DFT results

Compound & Space group & System & Theory & Remark & Result \\
\hline
amorphous Al$_{2}$O$_{3}$ surface bearing 7.2 OH groups per nm² & - & reaction O-H* + HfCp(OMe)3 → O-Hf(OMe)3* + CpH (HfCp(OMe)3 = (cyclopentadienyl)trimethoxohafnium), 1.11 nm² cell, gas at 10 Pa & transition-state theory on ωB97M-V//r2SCAN+rVV10 & r2SCAN+rVV10 missed its lab check on sticking probabilities; a higher saddle may lie on the way; a lower path may exist; crowded by its periodic images; one patch of a glass that a learned potential made; other bonds change too; the slab has a lower form; with estimated vibrations & log₁₀ of the net reaction rate per surface site (s⁻¹) at 150 °C, side reactions ignored -1.7; log₁₀ of the net reaction rate per surface site (s⁻¹) at 250 °C, side reactions ignored 1.0; log₁₀ of the net reaction rate per surface site (s⁻¹) at 350 °C, side reactions ignored 0.4; log₁₀ of the net reaction rate per surface site (s⁻¹) at 450 °C, side reactions ignored -0.4 \\
MgO & Fm$\bar{3}$m, no. 225 & F at the O position, charge +1, atom: Mg with 5 O at 2.01 to 2.08 Å and 1 F at 2.21 Å, 2.2 Å from the defect & HSE06 ΔSCF on r2SCAN geometries & such values missed their lab check, which had only other elements; the frozen core may make Mg's shifts 10 to 20% too large & Mg 2p core-level shift (CLS) referenced to the ideal bulk crystal 0.74 eV \\